| Compound | Symmetry | Method | Remark | Mixing enthalpy with respect to Fm-3m ScN and Fm-3m ScP [meV atom⁻¹] |
|---|---|---|---|---|
| tetragonal Sc2PN | P4/mmm | HISS | doubtful: the cell and its end members may not have kept one structure | 476.9 |